DFT results

orthorhombic gallium antimonate [No. 18] by HSE06 hybrid DFT → calculated energy band gap 3.41 eV
rhombohedral Mg₂CuO₂F [No. 166] by DD-r²SCANH with spin-orbit coupling → calculated energy band gap 3.96 eV
Ta9O21(AsO4) [I-4] by an optimally tuned hybrid with spin-orbit coupling → calculated energy band gap 4.95 eV
cubic SnInIr [No. 216] by r2SCAN meta-GGA → calculated energy band gap 0.00 eV
orthorhombic LuSeCl [No. 59] by HSE06 hybrid DFT → calculated energy band gap 3.06 eV
cubic AuCs₄H₃ [No. 229] by HSE06 hybrid DFT → calculated energy band gap 2.15 eV
RbHS [Pnma] by HSE06 hybrid DFT → calculated energy band gap 4.25 eV
tetragonal germanium disulfide [No. 122] by HSE06 hybrid DFT → calculated energy band gap 3.57 eV [lab value: GeS2 (amorphous): optical gap = 3.2 eV (298 K, approximate)]
tetragonal zirconium silicon selenide [No. 129] by HSE06 hybrid DFT → calculated energy band gap 0.00 eV
Li3OCl [Pm-3m] by evGW0 → calculated energy band gap 8.24 eV
ThNi [Cmcm] by r²SCAN+rVV10 → calculated energy band gap 0.00 eV
monoclinic W₂MgS₇ [No. 5] by DD-r²SCANH with spin-orbit coupling → calculated energy band gap 3.03 eV